formula, space group, theory, result
Co7Ta6 mu phase, -, r2SCAN meta-GGA, mean atomic volume 13.5 Å³ per atom
Nb4CrBa2O9, "Pmmm, No. 47", r2SCAN meta-GGA, shear modulus μ 115 GPa; E 287 GPa